Calculated properties

Formula; Symmetry; Case; Method; Remark; Substitutional energy [eV]
trigonal ordered InSe0.75S0.25; P3m1; As_Se (site 1 of 3), 1 in 12; PBE+D3(BJ); -; 1.58
hexagonal MoNbSe4; P-6m2; Te_Se (next to 3 Nb), 1 in 16; PBE+D3(BJ); -; 0.78
β-GaHO2; -; Ge_Ga, 1 in 8; rSCAN; doubtful: it includes the strain energy of another functional's geometry; 3.03
trigonal CdH2O2; P-3m1; F_O, under -1.6% of biaxial strain in the (0001) plane (on the ordered crystal's own axes), 1 in 12; PBE+D3(BJ); -; -0.03